Calculated properties

1. C5H8LiNO4 (P1): HSE06 hybrid DFT calculated layer band gap 6.05 eV